crystal  space group  case  theory  remark  result
TiSe  Pnma, #62  -  DFT (PBEsol)  -  density of states within about 0.2 eV of the Fermi level 0.544 states/eV per atom
PtNiAl2  Fm-3m  (110) surface, 8.4 Å film  DFT (PBEsol)  -  work function 4.85 eV
(100)-oriented Cu2MnSiS4 surface  I-42m, #121  5.3-Å-thick slab  PBEsol+DMFT  -  largest lasting moment of a d shell in the paramagnet 4.609 μB; largest instantaneous moment of a d shell 4.653 μB
Al  P31m, #157  Hg substitutional (Hg_Al) (site 1 of 4), substitution level 1/54  DFT (PBEsol)  -  substitution energy 0.32 eV
double perovskite MgLa2GeO6  -  substitutional Ca impurity at the La site (Ca_La), substitution level 1/8  r2SCAN+D3(BJ)-ATM  -  net spin moment of the cell 0.994 μB; largest spin moment on one atom 0.048 μB
ordered Cd0.5Zn0.5S  Cm, #8  -  r2SCAN+rVV10  -  calculated widest gap near the Fermi level 1.917 eV; calculated gap between filled and empty levels 1.917 eV
Cr2Rh2C  R-3m  -  PBEsol+DMFT  -  largest lasting moment of a d shell in the paramagnet 0.235 μB; largest instantaneous moment of a d shell 1.911 μB; mass enhancement of the quasiparticles 1.241
TiNbCo6  P-6m2  Sn substituting for Nb, 1 in 6  r2SCAN+SOC  doubtful: it includes the strain energy of another functional's geometry  substitution energy 1.88 eV